First-principles data

Sc2AlInN4 (space group Cmmm) by GGA-PBEsol → energy relative to the ordered P2/m structure -4.016 meV/atom
Sr4Bi2O (space group I4/mmm) by DFT-LDA → B0 48 GPa
CdZnSeTe (space group P3m1), +1.6% uniaxial strain along [11-20] by DFT-LDA → calculated min. direct gap 0.464 eV
Fe2Pt2Ni (space group I4mm, tetragonal) by revTPSS (remark: doubtful: it includes the strain energy of another functional's geometry) → enthalpy of formation -0.1 eV/atom
YBCO (YBa2Cu3O7), -1.5% biaxial strain in the (010) plane by GGA-PBEsol → electronic density of states near the Fermi level (within about 0.4 eV) 0.327 states/eV per atom, strain energy per atom 3.870 meV/atom, mean in-plane stress (negative in compression) -3.079 GPa
Mo4GaTe8 (space group F-43m, cubic) by GGA-PBEsol (remark: doubtful: it includes the strain energy of another functional's geometry) → enthalpy of formation -0.2 eV/atom
Ba2HgB2O6 (space group R-3m), at 4 GPa by HSE06@PBE → calculated min. direct gap 3.429 eV
PbTi2SnSe6 (space group P4/mmm, tetragonal) by GGA-PBE → crystal density 5.942 g/cm³, nearest-neighbor distance averaged over all atoms 2.704 Å, cell parameter a 4.993 Å, cell parameter along the c axis 10.04 Å, mean distance d_avg of the 2 nearest atoms from the Se site 2.501 Å
TaMoS3Se (space group P3m1, trigonal), (0001) plane strained biaxially by -1% by PBE+D3(BJ) → cell parameter a 3.224 Å, cell parameter along the c axis 12.23 Å, crystal density 6.819 g/cm³, nearest-neighbor distance averaged over all atoms 2.448 Å, shortest Mo–neighbor distance in the first coordination shell 2.415 Å, longest Mo–neighbour distance in the first coordination sphere 2.416 Å
ZrSi5N8 (space group Pm) by PET-MAD-S 1.6 (machine-learned potential) → enthalpy of formation -1.2 eV/atom
Sr2BiTaO6 (space group Amm2) by r²SCAN (remark: doubtful) → hole effective mass (harmonic mean over directions) 1.738 m_0
CsSrCl3 (space group Cm), +1.5% uniaxial strain along [100] by optB88-vdW (remark: doubtful) → calculated VBM–CBM gap 5.0 eV